Computed values

Task: estimate the rev-vdW-DF2 result for MoF3 adsorbed on silicon-terminated Mo3Si(110) after deposition of 17.7 at./nm² of silicon (1.35 nm² surface supercell) (remark: an adsorbed state may be short-lived; the search may have missed a lower arrangement of the layer).
Answer: shortest Mo–Si bond length between adsorbate and surface 2.45 angstrom, shortest F–Si bond length between adsorbate and surface 1.71 angstrom and longest Mo–F bond in the adsorbed species 2.38 angstrom